Calculated properties

Mo2GaC MAX phase (No. 194), +1.5% isotropic strain within the (0001) plane by GGA-PBEsol -> εzz (z normal to the (0001) plane) -1.690 %
rhombohedral SnGe4STe4 (No. 160), +1.6% isotropic strain within the (0001) plane by rev-vdW-DF2 -> εzz (z normal to the (0001) plane) -1.645 %
HfTiSi2C4 (P3m1), -3% biaxial strain in the (0001) plane by GGA-PBE -> εzz (z normal to the (0001) plane) 1.569 %
Rb2CdHfSe4 (P-6m2), +1.5% biaxial strain in the (0001) plane by GGA-PBE -> εzz (z normal to the (0001) plane) -1.580 %
rhombohedral Mn2ZrTiO6 (No. 146), -0.75% isotropic strain within the (0001) plane by LDA -> εzz (z normal to the (0001) plane) 0.788 %
rhombohedral ScBi2FeO6 (No. 146), +3% isotropic strain within the (0001) plane by GGA-PBEsol -> εzz (z normal to the (0001) plane) -2.228 %
hexagonal NbPI (No. 187), +1.5% isotropic strain within the (0001) plane by PBE+D3(BJ) -> εzz (z normal to the (0001) plane) -1.086 %
rhombohedral Zr3TiN4 (No. 166), -3% isotropic strain within the (0001) plane by GGA-PBEsol -> εzz (z normal to the (0001) plane) 2.515 %
rhombohedral MnSnCl6 (No. 146), +3% isotropic strain within the (0001) plane by rev-vdW-DF2 -> εzz (z normal to the (0001) plane) -1.228 %
GeSi3 (P3m1), +1.2% biaxial strain in the (0001) plane by GGA-PBEsol -> εzz (z normal to the (0001) plane) -0.382 %
trigonal Ru2Rh3Co3 (No. 156), +1% isotropic strain within the (0001) plane by GGA-PBEsol -> εzz (z normal to the (0001) plane) -0.575 %
NaSrP (P-62m), +1% biaxial strain in the (0001) plane by GGA-PBE -> εzz (z normal to the (0001) plane) -0.454 %
rhombohedral Ag2TaNbO6 (No. 146), -1.5% isotropic strain within the (0001) plane by GGA-PBEsol -> εzz (z normal to the (0001) plane) 1.712 %
trigonal strontium cerate (No. 156), -3% isotropic strain within the (0001) plane by GGA-PBE -> εzz (z normal to the (0001) plane) 3.097 %
rhombohedral Hf2Zr5N7 (No. 166), -0.75% isotropic strain within the (0001) plane by GGA-PBE -> εzz (z normal to the (0001) plane) 0.640 %
trigonal NbMoS4 (No. 164), -0.8% isotropic strain within the (0001) plane by r2SCAN+D3(BJ) -> εzz (z normal to the (0001) plane) 0.246 %